Simulation summary

r²SCAN+rVV10 gives CaYNi2 (R3m) a net magnetic moment of 0.14 μB/atom. r²SCAN+rVV10 gives Ba3SiF (C2/m, no. 12) a net magnetic moment of 0.19 μB/atom. r²SCAN+rVV10 predicts that VTeS (P3m1, no. 156) has a net magnetic moment of 0.00 μB/atom. r²SCAN+U+rVV10 gives MnV2Cl6 (C2/m, no. 12) a net magnetic moment of 0.00 μB/atom. r²SCAN+U gives BaV4O9 (P2/c) a net magnetic moment of 0.00 μB/atom. r²SCAN+rVV10 gives PuIBr (C2/m, no. 12) a net magnetic moment of 2.00 μB/atom. r2SCAN meta-GGA predicts that GdBiO3 (Cm, no. 8) has a net magnetic moment of 0.00 μB/atom. r²SCAN+rVV10 predicts that Na3NpI7 (Cm, no. 8) has a net magnetic moment of 0.00 μB/atom. r2SCAN meta-GGA predicts that Ag3O4 (P21/c) has a net magnetic moment of 0.09 μB/atom. r²SCAN+U predicts that CaCrSi4O10 (P4/ncc) has a net magnetic moment of 0.00 μB/atom. r2SCAN meta-GGA gives alpha-copper(II) orthoarsenate (P2_1/c, no. 14) a net magnetic moment of 0.00 μB/atom. r2SCAN meta-GGA gives CrP4 (C2/c) a net magnetic moment of 0.00 μB/atom. r2SCAN meta-GGA predicts that TiMn2P12 (C2/c, no. 15) has a net magnetic moment of 0.03 μB/atom. r²SCAN+rVV10 gives BaCaNi3 (P3m1) a net magnetic moment of 0.09 μB/atom. r2SCAN meta-GGA predicts that rock-salt manganese mononitride (Fm-3m, no. 225) has a net magnetic moment of 0.00 μB/atom. r²SCAN+rVV10 gives Co2SeS (P2, no. 3) a net magnetic moment of 0.00 μB/atom. r²SCAN+rVV10 predicts that Sb2F13 (P-1, no. 2) has a net magnetic moment of 0.07 μB/atom. r²SCAN+rVV10 predicts that PaH2Cl2 (R-3m, no. 166) has a net magnetic moment of 0.20 μB/atom. r²SCAN+U gives CrBO3 (R-3c) a net magnetic moment of 0.60 μB/atom. r2SCAN meta-GGA gives La16Ni8O33 (I-4, no. 82) a net magnetic moment of 0.00 μB/atom. r2SCAN meta-GGA gives Ag2CoF6 (P4_2/mnm, no. 136) a net magnetic moment of 0.00 μB/atom. r²SCAN+U predicts that Y2Fe2O7 (Fd-3m, no. 227) has a net magnetic moment of 0.73 μB/atom. r²SCAN+rVV10 gives BaSr2Zn2Ga2 (R-3m, no. 166) a net magnetic moment of 0.10 μB/atom. r2SCAN meta-GGA gives orthorhombic Ti3Sn a net magnetic moment of 0.00 μB/atom. r²SCAN+rVV10 predicts that LaFeC (Fmmm, no. 69) has a net magnetic moment of 0.00 μB/atom. r2SCAN meta-GGA predicts that Sc2N (R-3m) has a net magnetic moment of 0.04 μB/atom. r²SCAN+rVV10 predicts that CsMnAs (P4/nmm) has a net magnetic moment of 0.00 μB/atom. r2SCAN meta-GGA gives GdCu2O4 (C2/c, no. 15) a net magnetic moment of 0.00 μB/atom. r²SCAN+U gives beta-dinickel diphosphate a net magnetic moment of 0.00 μB/atom. r²SCAN+U predicts that Sr2MnO3Cl (P4/nmm, no. 129) has a net magnetic moment of 0.57 μB/atom. r2SCAN meta-GGA gives CaCr(PO4)2 (C2/m, no. 12) a net magnetic moment of 0.00 μB/atom. r²SCAN+U+rVV10 gives YFeF6 (C2/m, no. 12) a net magnetic moment of 0.00 μB/atom.